Relaxed structures from a DFT study of an As vacancy near the interface of HfO2 on GaAs(110)

They can include metastable forms and reference structures, such as a clean host or a free molecule. Learned potentials proposed many of the starting structures, and made any amorphous part.

A periodic cell (As95Ga96H8Hf78O156, charge -1), relaxed in HSE06:
433
Lattice="11.3358 12.0234 0 -11.3358 12.0234 0 -0.0142 0.5917 27.5038" pbc="T T T"
As -4.294 12.158 0.028
As 7.058 12.154 0.015
Ga -3.126 14.311 0.117
Ga 8.218 14.31 0.123
As -10.08 12.147 0.316
As 1.248 12.143 0.31
As -4.434 16.42 0.272
As 6.898 16.408 0.291
As 1.332 4.064 0.442
Ga -8.499 14.09 0.447
Ga 2.836 14.083 0.448
As 1.331 16.077 0.443
Ga -2.646 10.389 0.491
Ga 8.708 10.391 0.492
Ga -2.837 6.18 0.635
Ga -8.666 10.169 0.581
Ga 2.663 10.168 0.576
Ga -2.827 18.206 0.627
As 1.288 8.097 0.725
As -4.009 8.333 0.663
As 7.342 8.34 0.653
As 1.302 20.117 0.722
Ga 2.637 6.051 0.803
Ga 2.638 18.061 0.804
As -1.511 2.202 2.208
Ga -5.492 12.244 2.238
Ga 5.857 12.235 2.219
As -1.525 14.223 2.199
Ga 0.036 0.258 2.429
As -7.026 10.27 2.392
As 4.308 10.275 2.383
Ga 0.012 12.274 2.41
As -7.037 14.182 2.429
As 4.298 14.163 2.434
Ga -5.679 16.239 2.397
Ga 5.665 16.216 2.43
Ga -0.027 4.12 2.467
As 4.323 6.258 2.514
Ga -5.638 8.266 2.529
Ga 5.719 8.285 2.521
Ga -0.028 16.131 2.468
As 4.321 18.251 2.521
As -1.393 6.168 2.572
As -1.391 10.278 2.575
As -1.37 18.196 2.554
As -1.358 22.304 2.568
Ga -0.091 8.231 2.711
Ga -0.064 20.253 2.712
Ga -2.826 14.213 4.313
Ga 8.541 14.212 4.331
As 1.466 4.208 4.41
Ga -8.451 10.279 4.439
Ga 2.857 10.282 4.416
As -4.279 12.24 4.401
As 7.097 12.232 4.369
As 1.41 12.271 4.445
As -4.233 16.23 4.371
As 1.449 16.203 4.429
As 7.087 16.199 4.439
Ga -2.868 6.192 4.527
Ga 2.851 6.247 4.504
As -4.24 8.234 4.526
As 7.137 8.263 4.513
Ga -2.86 10.271 4.534
As -9.883 12.283 4.459
Ga -8.416 14.24 4.465
Ga 2.909 14.213 4.464
Ga -2.847 18.232 4.498
Ga 2.853 18.235 4.509
As 1.437 8.265 4.581
Ga 8.554 10.287 4.553
As 1.478 20.269 4.572
As -1.374 2.224 6.368
Ga 0.047 4.224 6.412
As 4.252 10.254 6.436
Ga 5.698 12.235 6.389
As -1.455 14.236 6.372
Ga -5.62 16.241 6.379
Ga 0 16.225 6.42
As -1.401 6.224 6.484
As 4.28 6.231 6.488
Ga -5.676 8.245 6.515
Ga 5.673 8.247 6.474
As -7.083 10.257 6.474
Ga -5.651 12.264 6.461
Ga -0.017 12.255 6.472
As 4.271 14.224 6.49
As -7.045 14.27 6.477
Ga 5.687 16.223 6.467
As -1.403 18.249 6.468
As 4.277 18.236 6.507
As -1.302 22.327 6.536
Ga -0.05 8.28 6.555
As -1.485 10.285 6.562
Ga -11.169 12.333 6.577
Ga 0.023 20.26 6.552
As 1.487 4.261 8.384
Ga 2.823 10.276 8.45
As 7.132 12.222 8.376
Ga -2.915 14.209 8.381
Ga 8.543 14.242 8.383
As -4.278 16.243 8.413
As 1.444 16.25 8.398
Ga -2.814 6.218 8.491
Ga 2.82 6.299 8.488
As -4.251 8.232 8.513
As 1.406 8.278 8.508
As 7.111 8.256 8.458
Ga 8.575 10.23 8.508
Ga -8.505 10.293 8.506
As 1.383 12.254 8.503
Ga 2.832 14.226 8.486
As 7.099 16.231 8.471
Ga -2.851 18.237 8.454
Ga 2.859 18.255 8.52
As 1.446 20.259 8.535
Ga -2.936 10.313 8.6
As -4.464 12.303 8.605
As -9.676 12.458 8.611
Ga -8.046 14.604 8.726
Ga -6.115 16.014 10.09
As -1.314 2.223 10.35
Ga 5.678 12.205 10.345
As -1.412 14.241 10.342
Ga 0.145 4.21 10.401
Ga 5.65 8.258 10.429
Ga 0.026 16.221 10.37
As -1.445 18.193 10.45
As -1.376 6.168 10.476
As 4.25 6.248 10.474
Ga -5.686 8.233 10.503
Ga 0.033 8.171 10.541
As -7.169 10.181 10.535
As -1.379 10.186 10.535
As 4.195 10.24 10.466
Ga -11.223 12.24 10.538
As 4.236 14.19 10.493
Ga 5.63 16.208 10.459
As 4.253 18.233 10.55
Ga 0.026 20.161 10.539
As -1.299 22.224 10.505
Ga -0.017 12.233 10.558
Ga -6.127 12.433 10.714
As -4.107 12.168 12.184
As 7.293 12.182 12.202
Ga -2.949 14.305 12.23
As -4.56 16.123 12.23
As 1.754 3.969 12.25
Ga -8.01 13.789 12.343
Ga 8.518 14.298 12.252
As 1.489 16.163 12.34
Ga -3.1 18.136 12.274
Ga -2.917 6.201 12.387
As 7.021 8.227 12.431
As 7.043 16.211 12.449
As -4.304 8.2 12.505
Ga -8.647 10.119 12.522
Ga -2.799 10.118 12.524
Ga 8.587 10.114 12.477
Ga 2.731 10.187 12.493
Ga 2.993 6.084 12.607
As 1.465 8.078 12.559
As -9.917 12.193 12.647
As 1.351 12.214 12.642
Ga 2.894 14.136 12.586
As 1.403 20.068 12.595
Ga 2.942 18.125 12.662
Ga 5.684 12.087 13.923
Ga -5.603 12.071 13.993
Ga 0.167 4.394 14.06
Ga -0.07 16.479 14.146
As -1.256 2.309 14.175
As -1.395 14.334 14.178
As -1.769 18.199 14.338
As -1.556 6.132 14.382
Ga -0.148 8.159 14.404
As -7.182 10.213 14.419
As 4.162 10.223 14.404
Ga -0.235 20.152 14.404
Ga -5.712 8.227 14.541
Ga 5.649 8.228 14.49
Ga -5.648 16.14 14.478
Ga 5.696 16.164 14.527
Ga -0.231 12.224 14.617
Ga 11.172 12.202 14.617
As -6.991 14.038 14.583
As 4.348 14.067 14.557
As 4.306 6.162 14.734
As -1.528 10.164 14.686
As -1.539 22.207 14.672
As 4.279 18.176 14.762
H -2.402 14.378 15.306
H 9.086 14.45 15.315
O 1.213 5.028 15.405
O 1.067 17.04 15.452
O -4.834 11.588 15.64
O 6.474 11.679 15.6
H 6.609 8.46 15.707
H -4.769 8.421 15.777
O -4.326 16.134 15.941
O 7.026 16.137 15.959
O 0.413 8.009 16.311
O 0.353 19.991 16.294
O 0.089 0.719 16.516
O 0.075 12.767 16.506
Hf -6.963 11.911 16.62
Hf 4.369 11.937 16.607
Hf -2.988 5.597 16.719
Hf -3.029 17.618 16.71
Hf 1.581 6.247 16.796
Hf 1.558 18.259 16.806
O -2.663 7.868 17.192
O -2.687 19.919 17.2
O -2.271 3.805 17.307
Hf -1.095 9.054 17.317
O -2.285 15.831 17.299
Hf -1.11 21.083 17.317
O -4.795 6.278 17.432
Hf -4.105 11.593 17.422
Hf 7.226 11.603 17.383
O -4.808 18.314 17.43
O -8.602 10.751 17.488
O 2.735 10.766 17.477
O -8.244 13.211 17.476
O -5.464 13.206 17.456
O 3.08 13.224 17.462
O 5.863 13.215 17.468
Hf -0.94 2.317 17.63
O 3.237 7.49 17.624
Hf -0.95 14.353 17.638
Hf -4.416 14.883 17.612
Hf 6.926 14.886 17.623
O 3.227 19.507 17.629
O 2.893 4.917 17.709
O -2.795 13.324 17.716
O 8.537 13.326 17.697
O 2.897 16.929 17.682
O -5.969 10.514 17.819
O 5.368 10.515 17.77
O -2.354 10.642 17.831
O 8.974 10.653 17.816
O -6.242 15.798 17.862
O 5.097 15.801 17.861
O 0.242 5.547 18.024
Hf 4.633 5.942 18
Hf 4.637 17.961 17.991
Hf -10.031 12.197 18.061
Hf 1.299 12.209 18.052
O 0.275 17.574 18.088
O 1.086 2.465 18.203
O 1.082 14.494 18.205
Hf -8.129 15.045 18.385
Hf 3.206 15.049 18.383
Hf -7.64 9.288 18.482
Hf 3.7 9.302 18.467
O -2.607 5.94 18.728
O 0.068 10.427 18.673
O -2.611 17.974 18.719
O 0.062 22.45 18.671
Hf -3.912 7.55 18.909
Hf -3.914 19.584 18.91
O -0.516 0.947 19.13
O -0.708 7.939 19.055
O -0.508 12.97 19.131
O -0.721 19.975 19.055
O -6.064 7.741 19.218
O 5.273 7.749 19.222
O -4.066 11.792 19.519
O 7.257 11.792 19.49
Hf -0.776 5.923 19.625
Hf -1.995 11.711 19.597
Hf 9.327 11.712 19.589
Hf -0.794 17.97 19.642
O -0.91 3.475 19.676
O -4.182 15.241 19.658
O 7.159 15.245 19.663
O -0.92 15.49 19.673
O 2.154 9.077 19.861
O -3.688 9.262 19.854
O 7.659 9.269 19.863
O 2.146 21.094 19.866
O -9.403 12.706 19.99
O 1.94 12.713 19.981
O -7 14.17 20.048
O 4.34 14.173 20.047
O 2.25 15.783 20.049
O -6.427 17.256 19.982
O 4.906 17.254 19.978
O 2.248 3.756 20.051
O -7.143 10.353 20.229
O 4.207 10.36 20.21
Hf 0.72 2.417 20.433
Hf 0.161 9.158 20.365
Hf 0.72 14.444 20.43
Hf 0.156 21.189 20.367
Hf -5.066 10.472 20.644
Hf 6.277 10.481 20.644
O -4.09 6.813 20.814
O -4.087 18.841 20.816
Hf -2.556 3.403 20.927
Hf -2.562 15.421 20.924
O 0.669 6.379 21.038
O -2.386 13.284 20.978
O 8.943 13.284 20.973
Hf -5.809 15.482 20.964
Hf 5.528 15.485 20.964
O -1.213 10.6 21.08
O 0.663 18.409 21.054
O -1.219 22.63 21.077
O -1.93 5.295 21.22
Hf 5.26 6.808 21.244
Hf -7.847 12.616 21.249
Hf 3.491 12.623 21.243
O -1.936 17.312 21.225
Hf 5.258 18.826 21.245
O 3.291 7.07 21.453
O 3.288 19.093 21.451
Hf 2.266 5.165 21.565
O -5.918 12.104 21.61
O 5.42 12.108 21.61
Hf 2.263 17.191 21.563
O -1.284 8.053 21.688
Hf 3.121 9.166 21.737
O -1.287 20.076 21.685
Hf 3.117 21.188 21.747
O -6.051 8.824 21.877
O 5.284 8.83 21.876
O 0.165 1.291 22.087
O 0.901 3.694 22.117
O 0.168 13.315 22.085
O 0.9 15.719 22.115
O -4.122 16.356 22.112
O 7.221 16.357 22.115
O 1.14 8.919 22.224
O -7.23 16.297 22.246
O 4.107 16.302 22.245
O 1.133 20.948 22.229
O -3.817 10.838 22.341
O 7.527 10.85 22.339
Hf -3.161 6.263 22.572
O -8.285 11.064 22.57
O 3.054 11.065 22.559
O -8.444 13.89 22.597
O 2.894 13.893 22.594
Hf -3.164 18.287 22.574
Hf -2.138 9.583 22.743
O -5.408 14.34 22.71
O 5.928 14.343 22.711
Hf -2.138 21.607 22.742
O -2.019 2.994 22.852
Hf -1.661 12.934 22.871
Hf 9.671 12.929 22.867
O -2.023 15.02 22.853
Hf 0.195 7.252 23.061
Hf 0.197 19.276 23.062
O -5.461 6.511 23.172
O -5.46 18.538 23.17
O -3.59 8.266 23.329
O -3.592 20.295 23.329
O 1.773 5.9 23.381
Hf -5.078 12.271 23.398
Hf 6.258 12.276 23.399
O 1.776 17.922 23.383
O -1.351 6.062 23.618
O -1.352 18.088 23.618
Hf 0.955 2.415 23.746
Hf 0.96 14.438 23.743
O -1.308 11.154 23.8
O -1.305 23.175 23.799
Hf -5.528 8.651 23.906
Hf 5.806 8.654 23.906
O 3.529 8.85 23.949
O -7.804 8.839 23.95
O -3.427 13.162 24.04
O 7.91 13.165 24.041
Hf -7.113 15.066 23.964
Hf 4.226 15.068 23.963
Hf -3.741 15.207 24.008
Hf 7.6 15.21 24.011
O -1.082 8.607 24.184
O -1.081 20.631 24.184
O -5.8 10.606 24.3
O 5.539 10.608 24.299
O -3.525 5.325 24.474
O -6.74 12.978 24.486
O 4.593 12.978 24.483
O -3.527 17.346 24.47
O -0.617 1.452 24.612
Hf -7.917 11.383 24.559
Hf 3.419 11.379 24.551
O -0.613 13.479 24.612
O -9.615 12.442 24.676
O 1.72 12.436 24.669
O 2.424 3.228 24.835
O 4.004 5.049 24.788
O 2.426 15.249 24.836
O 4.007 17.07 24.789
O 0.181 4.241 24.906
O 0.183 16.265 24.904
O -5.418 15.567 25.01
O 5.921 15.566 25.012
O 0.88 7.289 25.167
Hf -5.519 17.712 25.187
Hf 5.818 17.711 25.19
O 0.886 19.313 25.168
Hf 2.029 5.261 25.29
O 0.949 9.881 25.339
Hf 2.031 17.283 25.29
O 0.957 21.905 25.338
Hf -1.523 5.102 25.38
Hf -0.032 11.679 25.404
Hf -1.525 17.121 25.375
Hf -0.03 23.702 25.404
O -5.633 7.626 25.554
O 5.7 7.627 25.553
Hf 2.541 8.55 25.674
Hf 2.549 20.571 25.678
O -2.522 3.388 25.79
O -2.525 15.407 25.786
Hf -0.608 8.585 26.089
Hf -0.6 20.607 26.086
O -7.919 10.325 26.314
O 3.41 10.326 26.311
O 3.109 6.785 26.421
O 3.112 18.802 26.423
O -1.604 6.797 26.57
O -1.332 10.441 26.605
O -1.597 18.818 26.563
O -1.321 22.464 26.605
H 3.886 14.649 26.799
H -7.451 14.663 26.795
H -4.928 8.882 26.974
H 6.429 8.895 26.96

A periodic cell (As95Ga96H8Hf78O156, charge -2, net moment 1 μB), relaxed in HSE06:
433
Lattice="11.3358 12.0234 0 -11.3358 12.0234 0 -0.0142 0.5917 27.5038" pbc="T T T"
As 7.073 12.144 0.019
Ga -3.115 14.294 0.114
Ga 8.241 14.297 0.144
As -10.078 12.133 0.327
As 1.26 12.13 0.304
As -4.431 16.397 0.28
As 6.917 16.398 0.295
As 1.331 4.045 0.45
Ga 2.847 14.07 0.443
As 1.339 16.064 0.437
Ga -2.636 10.378 0.484
Ga 8.717 10.38 0.508
Ga -8.489 14.078 0.484
Ga -8.659 10.16 0.588
Ga 2.675 10.157 0.581
Ga -2.827 18.188 0.634
Ga -2.81 6.162 0.654
As 1.302 8.082 0.719
As -3.986 8.314 0.664
As 7.35 8.326 0.662
As 1.302 20.103 0.721
Ga 2.644 6.028 0.808
Ga 2.643 18.05 0.804
As -1.492 2.181 2.224
Ga -5.484 12.227 2.203
Ga 5.87 12.215 2.225
As -1.516 14.202 2.19
As -7.015 10.249 2.387
As 4.323 10.249 2.383
Ga 0.022 12.252 2.405
As 4.312 14.144 2.425
Ga -5.674 16.189 2.418
Ga 5.681 16.198 2.433
Ga 0.06 0.238 2.459
Ga 0.016 4.08 2.516
As 4.333 6.212 2.514
Ga -5.625 8.246 2.524
Ga 5.715 8.244 2.525
As -7.042 14.143 2.479
Ga -0.025 16.112 2.463
As 4.332 18.232 2.513
As -1.362 6.13 2.585
As -1.371 10.249 2.556
As -1.379 18.167 2.565
As -1.351 22.285 2.579
Ga -0.073 8.2 2.715
Ga -0.071 20.226 2.716
As -4.261 12.197 4.347
Ga -2.832 14.185 4.299
Ga 2.87 10.241 4.415
Ga -8.45 10.264 4.44
As 1.432 12.242 4.431
As 7.107 12.206 4.372
Ga 8.568 14.184 4.358
As -4.262 16.177 4.419
As 1.465 16.181 4.414
As 7.103 16.169 4.439
As 1.498 4.137 4.465
Ga -2.835 6.153 4.541
Ga 2.876 6.171 4.518
As -4.22 8.193 4.517
As 7.124 8.215 4.518
Ga -2.846 10.231 4.51
As -9.872 12.265 4.49
Ga 2.921 14.188 4.453
Ga -2.87 18.177 4.51
Ga 2.859 18.216 4.5
As 1.484 8.204 4.559
Ga 8.537 10.238 4.551
Ga -8.325 14.187 4.619
As 1.484 20.246 4.563
As -1.43 14.21 6.343
As -1.338 2.192 6.379
As 4.261 10.211 6.437
Ga 5.7 12.197 6.387
Ga -5.692 12.291 6.357
Ga -5.7 16.105 6.433
Ga 0.013 16.197 6.401
Ga 0.147 4.174 6.541
As -1.359 6.156 6.49
As 4.282 6.164 6.516
Ga -5.679 8.232 6.49
Ga 0.015 8.193 6.532
Ga 5.659 8.182 6.486
As -7.08 10.236 6.465
As -1.387 10.198 6.479
Ga 0.004 12.221 6.454
As 4.279 14.194 6.481
Ga 5.693 16.197 6.461
As -1.396 18.215 6.457
As 4.285 18.21 6.494
Ga 0.015 20.226 6.536
As -1.33 22.273 6.524
Ga -11.176 12.254 6.618
As -7.15 14.188 6.766
As -4.226 12.155 8.333
As 1.667 3.976 8.443
Ga 2.825 10.217 8.446
As 7.132 12.194 8.373
Ga -2.87 14.203 8.36
Ga 8.555 14.209 8.368
As -4.257 16.229 8.422
As 1.448 16.209 8.386
Ga -2.834 18.211 8.447
Ga 2.772 6.133 8.494
Ga -2.814 6.192 8.464
As -4.239 8.196 8.476
As 1.441 8.195 8.507
As 7.096 8.215 8.472
Ga -2.793 10.186 8.492
Ga 8.557 10.186 8.502
Ga -8.584 10.27 8.457
As 1.398 12.211 8.489
Ga 2.837 14.19 8.474
As 7.106 16.199 8.46
Ga 2.857 18.214 8.5
As 1.441 20.203 8.512
As -9.688 12.431 8.592
Ga -5.794 12.121 10.234
As -1.323 2.207 10.342
Ga 0.119 4.216 10.263
Ga 5.682 12.203 10.339
Ga -7.173 14.168 10.259
As -1.388 14.225 10.33
Ga -5.867 16.261 10.317
Ga 5.639 8.28 10.45
Ga -11.263 12.185 10.446
Ga 0.038 16.216 10.367
Ga 5.635 16.185 10.442
As -1.422 18.193 10.449
As -1.399 6.165 10.457
As 4.221 6.312 10.501
Ga 0.044 8.143 10.521
Ga -5.69 8.187 10.457
As -7.166 10.112 10.452
As -1.35 10.161 10.511
As 4.192 10.255 10.471
Ga -0.001 12.212 10.539
As 4.236 14.178 10.487
As 4.255 18.196 10.527
Ga 0.038 20.159 10.521
As -1.338 22.185 10.514
As -4.136 12.167 12.115
As 7.29 12.187 12.205
Ga -2.922 14.288 12.211
Ga 8.518 14.303 12.236
As 1.504 4.196 12.308
As -4.405 16.204 12.347
As 1.503 16.185 12.338
Ga -3.003 18.206 12.327
Ga -2.946 6.21 12.354
As 7.033 16.21 12.445
As -4.318 8.218 12.465
As 7.012 8.23 12.457
Ga -2.802 10.136 12.481
Ga 8.568 10.11 12.488
Ga -8.601 10.195 12.479
Ga 2.726 10.213 12.493
Ga 2.977 6.148 12.639
As 1.444 8.117 12.571
As -10.016 12.193 12.629
As 1.348 12.234 12.64
Ga -8.526 14.141 12.571
Ga 2.897 14.15 12.581
Ga 2.953 18.157 12.644
As 1.438 20.127 12.57
Ga -5.671 12.067 13.899
Ga 5.683 12.097 13.924
Ga -0.007 4.502 14.145
Ga -0.047 16.496 14.148
As -1.311 2.335 14.207
As -1.386 14.348 14.171
As -1.671 6.243 14.415
Ga -0.169 8.204 14.411
As -7.2 10.217 14.415
As 4.153 10.238 14.409
As -1.7 18.25 14.383
Ga -0.179 20.201 14.409
Ga -5.703 8.239 14.511
Ga 5.64 8.245 14.511
As -7.003 14.078 14.493
Ga -5.647 16.184 14.487
Ga 5.69 16.178 14.524
Ga -0.235 12.238 14.613
Ga 11.122 12.214 14.62
As 4.345 14.077 14.56
As -1.562 10.199 14.678
As -1.556 22.205 14.688
As 4.29 6.181 14.765
As 4.277 18.195 14.757
H -2.406 14.402 15.289
H 8.98 14.415 15.304
O 1.141 5.043 15.451
O 1.091 17.031 15.468
O -4.867 11.693 15.585
O 6.474 11.692 15.605
H -4.758 8.453 15.743
H 6.587 8.479 15.739
O -4.329 16.148 15.948
O 7.011 16.152 15.971
O 0.396 8.026 16.316
O 0.388 20.024 16.312
O 0.072 0.732 16.521
O 0.074 12.776 16.506
Hf -6.972 11.945 16.589
Hf 4.366 11.95 16.605
Hf -3.014 5.612 16.733
Hf -3.019 17.634 16.716
Hf 1.563 6.267 16.819
Hf 1.566 18.272 16.808
O -2.682 7.902 17.218
O -2.682 19.925 17.208
O -2.282 3.818 17.316
Hf -1.106 9.075 17.321
O -2.279 15.845 17.295
Hf -1.106 21.096 17.317
O -4.805 6.304 17.443
Hf -4.116 11.618 17.37
Hf 7.221 11.611 17.389
O -8.258 13.243 17.441
O -4.806 18.324 17.434
O -8.603 10.779 17.481
O 2.731 10.778 17.481
O -5.482 13.228 17.451
O 3.077 13.236 17.465
O 5.859 13.225 17.473
Hf -0.948 2.332 17.634
O 3.232 7.507 17.632
Hf -0.952 14.36 17.634
Hf -4.422 14.899 17.612
Hf 6.924 14.895 17.631
O 3.236 19.524 17.635
O 2.886 4.932 17.715
O -2.809 13.341 17.696
O 8.533 13.335 17.711
O 2.899 16.946 17.698
O -5.973 10.529 17.756
O 5.364 10.527 17.771
O -2.37 10.665 17.813
O 8.97 10.662 17.821
O -6.25 15.814 17.855
O 5.096 15.814 17.875
Hf 4.63 5.956 17.996
Hf 4.635 17.977 18.009
O 0.246 5.567 18.066
Hf -10.036 12.217 18.055
Hf 1.293 12.219 18.052
O 0.274 17.592 18.088
O 1.078 2.48 18.206
O 1.077 14.5 18.208
Hf -8.134 15.061 18.383
Hf 3.208 15.059 18.386
Hf -7.634 9.315 18.467
Hf 3.699 9.316 18.47
O -2.615 5.959 18.739
O 0.054 10.439 18.668
O -2.611 17.982 18.724
O 0.059 22.465 18.671
Hf -3.912 7.573 18.925
Hf -3.914 19.592 18.915
O -0.517 0.958 19.134
O -0.711 7.96 19.061
O -0.524 12.975 19.125
O -0.716 19.987 19.06
O -6.059 7.763 19.231
O 5.273 7.757 19.223
O -4.09 11.795 19.481
O 7.254 11.797 19.495
Hf -0.79 5.951 19.647
Hf -2.017 11.716 19.587
Hf 9.326 11.722 19.591
Hf -0.79 17.983 19.645
O -0.917 3.481 19.684
O -4.184 15.253 19.655
O 7.156 15.252 19.671
O -0.922 15.497 19.672
O 2.149 9.095 19.863
O -3.662 9.279 19.88
O 7.661 9.275 19.869
O 2.151 21.12 19.862
O -9.395 12.721 19.981
O 1.934 12.717 19.982
O -6.997 14.179 20.043
O -6.426 17.262 19.98
O 4.907 17.266 19.991
O 2.249 3.761 20.055
O 4.34 14.179 20.05
O 2.251 15.787 20.05
O -7.123 10.365 20.21
O 4.208 10.366 20.214
Hf 0.717 2.426 20.435
Hf 0.157 9.178 20.369
Hf 0.716 14.45 20.428
Hf 0.159 21.204 20.368
Hf -5.056 10.488 20.65
Hf 6.278 10.485 20.652
O -4.089 6.825 20.828
O -4.088 18.846 20.819
Hf -2.558 3.406 20.936
Hf -2.562 15.428 20.922
O -2.403 13.286 20.969
O 8.94 13.288 20.98
Hf -5.81 15.49 20.966
Hf 5.525 15.489 20.975
O 0.666 6.381 21.055
O -1.219 10.616 21.078
O 0.666 18.41 21.056
O -1.218 22.64 21.081
O -1.937 5.299 21.233
Hf 5.259 6.811 21.246
Hf -7.843 12.629 21.245
Hf 3.489 12.625 21.244
O -1.937 17.32 21.225
Hf 5.26 18.839 21.255
O 3.288 7.074 21.45
O 3.288 19.101 21.452
Hf 2.265 5.168 21.571
O -5.915 12.111 21.614
O 5.418 12.111 21.616
Hf 2.265 17.194 21.566
O -1.28 8.06 21.685
Hf -8.216 9.173 21.739
Hf 3.119 9.17 21.74
O -1.281 20.085 21.684
O -6.052 8.836 21.883
O 5.284 8.833 21.878
O 0.167 1.294 22.087
O 0.901 3.697 22.121
O 0.163 13.318 22.078
O 0.9 15.721 22.113
O -4.12 16.36 22.113
O 7.218 16.36 22.126
O 1.138 8.924 22.226
O -7.229 16.303 22.248
O 1.139 20.952 22.225
O -3.807 10.857 22.34
O 7.527 10.853 22.343
O 4.104 16.301 22.253
Hf -3.167 6.265 22.587
O -8.281 11.07 22.558
O 3.052 11.067 22.559
O -8.442 13.897 22.593
O 2.893 13.894 22.594
Hf -3.166 18.29 22.577
Hf -2.139 9.584 22.743
O -5.41 14.344 22.709
O 5.926 14.344 22.715
Hf -2.136 21.609 22.746
O -2.02 15.018 22.844
O -2.018 2.995 22.859
Hf -1.665 12.927 22.86
Hf 9.674 12.929 22.872
Hf 0.199 7.254 23.066
Hf 0.2 19.28 23.064
O -5.463 6.515 23.179
O -5.461 18.539 23.171
O -3.594 8.275 23.336
O -3.592 20.298 23.331
O 1.779 5.899 23.388
Hf -5.078 12.279 23.404
Hf 6.257 12.278 23.405
O 1.78 17.924 23.383
O -1.352 6.066 23.625
O -1.352 18.091 23.616
Hf 0.959 2.415 23.75
Hf 0.956 14.438 23.74
O -1.305 11.152 23.794
O -1.306 23.176 23.803
Hf -5.535 8.652 23.915
Hf 5.803 8.65 23.91
O 3.53 8.849 23.949
O -7.806 8.852 23.951
O -3.423 13.166 24.035
O 7.912 13.165 24.043
Hf -7.108 15.067 23.966
Hf 4.226 15.065 23.971
Hf -3.733 15.21 24.01
Hf 7.606 15.209 24.026
O -1.079 8.608 24.184
O -1.079 20.632 24.185
O -5.794 10.608 24.3
O 5.539 10.606 24.298
O -3.525 5.327 24.486
O -6.744 12.977 24.484
O 4.591 12.974 24.487
O -3.526 17.35 24.473
O -0.612 1.45 24.614
Hf -7.918 11.376 24.556
Hf 3.417 11.373 24.554
O -0.614 13.473 24.604
O -9.613 12.438 24.67
O 1.722 12.437 24.663
O 2.429 3.221 24.841
O 4.011 5.042 24.792
O 2.423 15.248 24.834
O 4.011 17.064 24.797
O 0.186 4.237 24.903
O 0.183 16.264 24.898
O -5.411 15.562 25.01
O 5.924 15.562 25.018
O 0.885 7.287 25.167
Hf -5.515 17.707 25.2
Hf 5.82 17.707 25.206
O 0.886 19.312 25.165
Hf 2.035 5.253 25.3
O 0.96 9.88 25.332
Hf 2.032 17.281 25.292
O 0.957 21.904 25.337
Hf -1.516 5.098 25.386
Hf -0.027 11.674 25.399
Hf -1.522 17.123 25.375
Hf -0.025 23.701 25.414
O -5.64 7.624 25.561
O 5.7 7.623 25.556
Hf 2.547 8.542 25.682
Hf 2.547 20.57 25.684
O -2.515 3.384 25.791
O -2.518 15.406 25.775
Hf -0.6 8.581 26.09
Hf -0.6 20.604 26.092
O -7.917 10.322 26.311
O 3.42 10.319 26.31
O 3.113 6.773 26.418
O 3.113 18.798 26.418
O -1.59 6.792 26.573
O -1.321 10.436 26.595
O -1.594 18.814 26.564
O -1.317 22.459 26.607
H 3.889 14.641 26.785
H -7.442 14.653 26.828
H -4.894 8.842 26.969
H 6.441 8.889 26.965
As -4.295 12.732 27.497
